First-principles data

| Compound | System | Functional | Remark | Result |
|---|---|---|---|---|
| defect-free fcc Ir | tensile test along the (331) normal at 0 K with fixed in-plane lattice parameters and no shear, slip prevented by using the smallest cell, tension taken as positive | r2SCAN | - | σn at ε = 18% 47.3 GPa; σn at ε = 18.75% 47.2 GPa; σn at ε = 19.5% 47.0 GPa; σn at ε = 21% 46.5 GPa; σn at ε = 24% 45.4 GPa; σn at ε = 27% 44.3 GPa |
| hexagonal La2O3 with a bare (0001) surface | surface O atom (bonded to 3 La, and to C of the adsorbate; 0.4 Å above the adsorbate-free surface's top heavy atom) beside intact adsorbed acetylacetone (enol), θ = 0.83 nm⁻² | HSE06 ΔSCF on r²SCAN+rVV10 geometries | its lab check passed, but had no case like this; the substrate's O line converged slowly; at best metastable, as a reacted form is lower; a little less sure, as it converged slowly | O 1s CLS relative to the substrate component 2.12 eV |